{"formula": "Zr10Mo10BC14", "sg": "P1", "xc": "GGA-PBEsol", "D(E) averaged from about 0.4 eV below to about 0.4 eV above EF [states/eV per atom]": 0.445}
{"formula": "tantalum nickel arsenide (TaNi7As2)", "sg": "I4/mmm", "case": "neutral tantalum on the nickel site (Ta_Ni) (12-fold site), 50-atom supercell", "xc": "r²SCAN+rVV10", "D(E) averaged from about 0.4 eV below to about 0.4 eV above EF [states/eV per atom]": 0.587}
{"formula": "Zr2CuAs4", "sg": "P-4m2", "case": "Sn substituting for As (site 1 of 3), 1 in 16", "xc": "AM05", "D(E) averaged from about 0.4 eV below to about 0.4 eV above EF [states/eV per atom]": 0.270}
{"formula": "molybdenum nickel silicide (MoNi2Si3)", "sg": "Pmc2_1", "xc": "BLYP", "D(E) averaged from about 0.4 eV below to about 0.4 eV above EF [states/eV per atom]": 0.313}
{"formula": "Zr2TaSe6", "sg": "P-1", "xc": "rev-vdW-DF2", "D(E) averaged from about 0.4 eV below to about 0.4 eV above EF [states/eV per atom]": 0.344}
{"formula": "Y-Au-Ga compound Y3Au7Ga4", "sg": "P-1", "case": "silicon on the gallium site (Si_Ga) (5-fold site), 1/8 substitution", "xc": "r2SCAN meta-GGA", "D(E) averaged from about 0.4 eV below to about 0.4 eV above EF [states/eV per atom]": 0.451}
{"formula": "Ni5GeS2", "sg": "I4/mmm", "case": "neutral germanium on the sulfur site (Ge_S), 32-atom supercell", "xc": "r2SCAN meta-GGA", "D(E) averaged from about 0.4 eV below to about 0.4 eV above EF [states/eV per atom]": 0.540}
{"formula": "MnFe2Pt2Ni5", "sg": "P4/mmm", "xc": "GGA-PBEsol", "D(E) averaged from about 0.4 eV below to about 0.4 eV above EF [states/eV per atom]": 1.279, "spin polarization P close to the Fermi level [%]": -23.91, "maximum site-projected spin moment [μB]": 3.112}
{"formula": "Sc-Ti-Ir compound ScTiIr", "sg": "P31m", "case": "neutral vacant iridium site (Va_Ir) (9-fold site), 27-atom supercell", "xc": "GGA-PBEsol", "D(E) averaged from about 0.4 eV below to about 0.4 eV above EF [states/eV per atom]": 1.125}
{"formula": "Ti-Ta-W-Mo compound TiTaWMo", "sg": "F-43m", "xc": "HISS", "D(E) averaged from about 0.4 eV below to about 0.4 eV above EF [states/eV per atom]": 0.984}
{"formula": "CV2", "sg": "P-3m1", "case": "rhenium on the vanadium site (Re_V), 1/18 substitution", "xc": "r²SCAN+SOC", "D(E) averaged from about 0.4 eV below to about 0.4 eV above EF [states/eV per atom]": 0.511}
{"formula": "Cr-Mn-Fe compound CrMn5Fe2", "sg": "I4/mmm", "case": "neutral iron on the manganese site (Fe_Mn) (next to 4 Fe and 8 Mn), 32-atom supercell", "xc": "r²SCAN+rVV10", "remark": "doubtful: the cell may not be fully relaxed", "D(E) averaged from about 0.4 eV below to about 0.4 eV above EF [states/eV per atom]": 0.952}
{"formula": "orthorhombic LaTiO3", "case": "fluorine on the oxygen site (F_O) (5-fold site), dopant: F, 8.33%", "xc": "DFT-LDA", "D(E) averaged from about 0.4 eV below to about 0.4 eV above EF [states/eV per atom]": 0.521}
{"formula": "omega-phase Ti", "case": "platinum on a lattice site (Pt_Ti) (14-fold site), 1/36 substitution", "xc": "r2SCAN meta-GGA", "D(E) averaged from about 0.4 eV below to about 0.4 eV above EF [states/eV per atom]": 1.044}
{"formula": "Pt4S2Se3Te3", "sg": "Pm", "xc": "DFT-LDA", "D(E) averaged from about 0.4 eV below to about 0.4 eV above EF [states/eV per atom]": 0.311}
{"formula": "Mn2CrGeS6", "sg": "R3", "case": "neutral Mn vacancy (site 1 of 2), 30-atom cell", "xc": "r²SCAN+rVV10", "D(E) averaged from about 0.4 eV below to about 0.4 eV above EF [states/eV per atom]": 0.284, "spin polarization P close to the Fermi level [%]": 25.70, "net spin magnetic moment per cell [μB]": 26.91, "maximum site-projected spin moment [μB]": 4.021}